Relaxed structures from a DFT study of atomic C adsorbed on Mo(110) precovered with 6.2 Br per nm²

They can include metastable forms and reference structures, such as a clean host or a free molecule. Learned potentials proposed many of the starting structures, and made any amorphous part.

A slab (Br7CMo64), relaxed in rev-vdW-DF2 with the first 32 atoms held:
72
Lattice="10.9074 0 0 -3.6358 10.2836 0 0 0 22.5" pbc="T T F"
Mo 0 0 6
Mo 2.727 0 6
Mo 5.454 0 6
Mo 8.181 0 6
Mo -0.909 2.571 6
Mo 1.818 2.571 6
Mo 4.545 2.571 6
Mo 7.272 2.571 6
Mo -1.818 5.142 6
Mo 0.909 5.142 6
Mo 3.636 5.142 6
Mo 6.363 5.142 6
Mo -2.727 7.713 6
Mo 0 7.713 6
Mo 2.727 7.713 6
Mo 5.454 7.713 6
Mo 0.909 1.285 8.226
Mo 3.636 1.285 8.226
Mo 6.363 1.285 8.226
Mo 9.089 1.285 8.226
Mo 0 3.856 8.226
Mo 2.727 3.856 8.226
Mo 5.454 3.856 8.226
Mo 8.181 3.856 8.226
Mo -0.909 6.427 8.226
Mo 1.818 6.427 8.226
Mo 4.545 6.427 8.226
Mo 7.272 6.427 8.226
Mo -1.818 8.998 8.226
Mo 0.909 8.998 8.226
Mo 3.636 8.998 8.226
Mo 6.363 8.998 8.226
Mo -0.894 2.599 10.428
Mo 6.382 5.125 10.434
Mo 0.895 5.152 10.442
Mo 2.706 7.689 10.428
Mo -0.887 10.271 10.434
Mo 0.013 0.01 10.496
Mo 5.449 0.002 10.479
Mo 8.175 0.004 10.483
Mo 1.837 2.575 10.477
Mo 4.552 2.566 10.471
Mo 7.269 2.575 10.479
Mo 3.639 5.123 10.477
Mo 9.084 5.153 10.47
Mo -0.012 7.714 10.47
Mo 5.449 7.697 10.496
Mo 8.15 7.734 10.454
Mo -0.981 6.478 12.529
Mo 1.071 1.248 12.581
Mo 6.47 1.209 12.573
Mo 2.678 3.891 12.584
Mo 8.173 3.893 12.576
Mo 4.634 6.287 12.581
Mo 0.872 8.993 12.576
Mo 6.264 9.068 12.562
Mo 3.676 1.278 12.733
Mo 9.315 1.596 12.685
Mo 5.474 3.821 12.734
Mo 3.418 8.682 12.685
Mo 0.054 3.914 12.776
Mo 1.782 6.357 12.776
Mo 7.234 6.463 12.751
Mo -1.864 9.022 12.751
C 8.168 0.009 13.021
Br -0.081 2.07 14.801
Br 3.795 3.101 14.792
Br 7.143 4.611 14.836
Br 0.091 5.72 14.783
Br 3.475 7.099 14.801
Br 7.395 8.268 14.795
Br -0.149 9.724 14.836

A slab (Br7CMo64), relaxed in rev-vdW-DF2 with the first 32 atoms held:
72
Lattice="10.9074 0 0 -3.6358 10.2836 0 0 0 22.5" pbc="T T F"
Mo 0 0 6
Mo 2.727 0 6
Mo 5.454 0 6
Mo 8.181 0 6
Mo -0.909 2.571 6
Mo 1.818 2.571 6
Mo 4.545 2.571 6
Mo 7.272 2.571 6
Mo -1.818 5.142 6
Mo 0.909 5.142 6
Mo 3.636 5.142 6
Mo 6.363 5.142 6
Mo -2.727 7.713 6
Mo 0 7.713 6
Mo 2.727 7.713 6
Mo 5.454 7.713 6
Mo 0.909 1.285 8.226
Mo 3.636 1.285 8.226
Mo 6.363 1.285 8.226
Mo 9.089 1.285 8.226
Mo 0 3.856 8.226
Mo 2.727 3.856 8.226
Mo 5.454 3.856 8.226
Mo 8.181 3.856 8.226
Mo -0.909 6.427 8.226
Mo 1.818 6.427 8.226
Mo 4.545 6.427 8.226
Mo 7.272 6.427 8.226
Mo -1.818 8.998 8.226
Mo 0.909 8.998 8.226
Mo 3.636 8.998 8.226
Mo 6.363 8.998 8.226
Mo -0.899 2.598 10.427
Mo 6.381 5.127 10.435
Mo 0.891 5.151 10.439
Mo -0.016 7.695 10.433
Mo 2.705 7.698 10.44
Mo 8.166 7.732 10.448
Mo -0.882 10.277 10.419
Mo 0.014 0.017 10.494
Mo 8.17 0.011 10.505
Mo 1.842 2.572 10.481
Mo 4.561 2.553 10.494
Mo 7.276 2.579 10.471
Mo 3.641 5.128 10.463
Mo 9.082 5.149 10.47
Mo 5.452 7.699 10.497
Mo 1.807 10.278 10.476
Mo -0.952 6.472 12.536
Mo 1.112 1.226 12.59
Mo 6.454 1.161 12.601
Mo 2.681 3.919 12.57
Mo 8.165 3.894 12.58
Mo 4.644 6.293 12.589
Mo 0.773 9.034 12.579
Mo 6.279 9.052 12.573
Mo 9.324 1.598 12.675
Mo 5.465 3.834 12.732
Mo 7.246 6.465 12.748
Mo 3.426 8.646 12.693
Mo -1.845 8.983 12.665
Mo 3.685 1.312 12.785
Mo 0.057 3.91 12.762
Mo 1.781 6.373 12.758
C 4.56 10.268 12.938
Br 5.097 0.085 14.765
Br -0.072 2.063 14.785
Br 3.721 3.21 14.811
Br 7.137 4.642 14.831
Br 0.097 5.705 14.793
Br 3.483 7.052 14.814
Br 7.576 8.319 14.779

A slab (Br7Mo64), relaxed in rev-vdW-DF2 with the first 32 atoms held:
71
Lattice="10.9074 0 0 -3.6358 10.2836 0 0 0 22.5" pbc="T T F"
Mo 0 0 6
Mo 2.727 0 6
Mo 5.454 0 6
Mo 8.181 0 6
Mo -0.909 2.571 6
Mo 1.818 2.571 6
Mo 4.545 2.571 6
Mo 7.272 2.571 6
Mo -1.818 5.142 6
Mo 0.909 5.142 6
Mo 3.636 5.142 6
Mo 6.363 5.142 6
Mo -2.727 7.713 6
Mo 0 7.713 6
Mo 2.727 7.713 6
Mo 5.454 7.713 6
Mo 0.909 1.285 8.226
Mo 3.636 1.285 8.226
Mo 6.363 1.285 8.226
Mo 9.089 1.285 8.226
Mo 0 3.856 8.226
Mo 2.727 3.856 8.226
Mo 5.454 3.856 8.226
Mo 8.181 3.856 8.226
Mo -0.909 6.427 8.226
Mo 1.818 6.427 8.226
Mo 4.545 6.427 8.226
Mo 7.272 6.427 8.226
Mo -1.818 8.998 8.226
Mo 0.909 8.998 8.226
Mo 3.636 8.998 8.226
Mo 6.363 8.998 8.226
Mo 8.164 0.011 10.418
Mo 0.889 5.15 10.447
Mo -0.002 7.694 10.437
Mo -0.886 10.276 10.427
Mo 0.003 0.001 10.484
Mo 5.452 0.003 10.457
Mo 1.82 2.565 10.489
Mo 4.541 2.564 10.497
Mo 7.27 2.582 10.45
Mo 9.996 2.562 10.455
Mo 3.636 5.142 10.471
Mo 6.379 5.134 10.45
Mo 9.087 5.14 10.471
Mo -2.723 7.721 10.455
Mo 2.73 7.717 10.475
Mo 5.457 7.715 10.487
Mo 1.029 1.23 12.576
Mo 6.459 1.213 12.573
Mo 8.195 3.838 12.565
Mo 2.669 3.93 12.564
Mo -0.918 6.439 12.559
Mo 4.599 6.367 12.58
Mo 0.829 9.039 12.55
Mo 6.258 9.055 12.571
Mo 9.065 1.316 12.659
Mo -0.014 3.85 12.729
Mo 5.439 3.876 12.733
Mo 1.828 6.434 12.727
Mo 7.278 6.429 12.729
Mo -1.798 8.966 12.652
Mo 3.645 8.959 12.701
Mo 3.643 1.314 12.767
Br 5.252 0.086 14.714
Br -0.286 1.958 14.743
Br 7.565 8.319 14.739
Br 3.704 3.181 14.802
Br 7.124 4.625 14.794
Br 0.16 5.654 14.791
Br 3.531 7.225 14.796
